Simulation summary

According to r²SCAN, rhombohedral La2CoAlO6 (R-3, no. 148) has a formation energy per atom of -3.09 eV/atom.

According to r²SCAN, Ni7CoIn4 (P-6m2) has a formation energy per atom of 0.04 eV/atom.

At the LDA level, ScInPbBr6 (P312) (remark: doubtful: it includes the strain energy of another functional's geometry) shows a formation energy per atom of -1.46 eV/atom.

At the rev-vdW-DF2 level, monoclinic TaW2S6 (Cm, no. 8) shows a formation energy per atom of -1.04 eV/atom.

At the HSE level, tetragonal Ca2HfO4 (I4/mmm, no. 139) shows a formation energy per atom of -3.28 eV/atom.

At the GGA-PBEsol level, rhombohedral Mg2YbWO6 (R3, no. 146) shows a formation energy per atom of -2.83 eV/atom.

At the r²SCAN level, Au2CuIn (P4/mmm) shows a formation energy per atom of -0.09 eV/atom.

According to HSE, rhombohedral Zr4MoN5 (R-3m, no. 166) (remark: doubtful: it includes the strain energy of another functional's geometry) has a formation energy per atom of -1.53 eV/atom.

At the r²SCAN level, rhombohedral HgBe4Se2Te3 (R3m, no. 160) shows a formation energy per atom of -0.44 eV/atom.

According to r²SCAN, orthorhombic CaAgZnSi2 (F222, no. 22) (ordered F222 structure) has a formation energy per atom of -0.34 eV/atom.

According to HSE, orthorhombic HfSnZnN (Cmcm, no. 63) (remark: doubtful: it includes the strain energy of another functional's geometry) has a formation energy per atom of -0.23 eV/atom.

According to LAK, monoclinic HfWO5 (C2/m, no. 12) (Cm chemical order, 86% hetero-pairs) (remark: doubtful: it includes the strain energy of another functional's geometry) has a formation energy per atom of -3.03 eV/atom.

According to SCAN, rhombohedral CdAl4P4Se (R3m, no. 160) (remark: doubtful: it includes the strain energy of another functional's geometry) has a formation energy per atom of -0.71 eV/atom.

At the MACE-MPA-0 (machine-learned potential) level, MoSi3C4 (Fmm2) (Aem2 order) shows a formation energy per atom of 0.14 eV/atom.

At the HSE level, orthorhombic LaIrGa2 (Cmcm, no. 63) (remark: doubtful: it includes the strain energy of another functional's geometry) shows a formation energy per atom of -0.83 eV/atom.

At the SOGGA11 level, trigonal PdNi3Au3In3 (P3m1, no. 156) shows a formation energy per atom of -0.17 eV/atom.